Compound, System, Functional, Remark, Harmonic frequency ω [cm^-1], Harmonic band position after H → D exchange [cm^-1]
amorphous SiO2 with 4.1 OH per nm², "band of the rock of CH3 bonded to N (mixed with the antisymmetric N-C stretch of CH3 bonded to N; the 4th highest in wavenumber of 4 such; one mode per cell) at the reacting site after the step O-H* + O-Hf(C5H5)(NMe2)2* → (O)2Hf(C5H5)(NMe2)* + HNMe2 (earlier: HfCp(NMe2)3 binds at O-H and loses NMe2 as HNMe2), 1.5 nm² cell", r²SCAN+rVV10, "such values missed their lab check in r2SCAN+rVV10; one small patch, and a learned potential made the glass; the product may have lower forms", 1070, 831